We ran DFT (PBEsol) on ordered NaCl$_{0.8}$Br$_{0.2}$ (C2/m, #12) and found that its formation energy from the elements is -1.8 eV atom⁻¹. We ran DFT (PBEsol) on CaAg$_{4}$Al$_{6}$ (P$\bar{6}$m2, #187) and found that its electronic density of states near the Fermi level (within about 0.4 eV) is 0.300 states/eV per atom.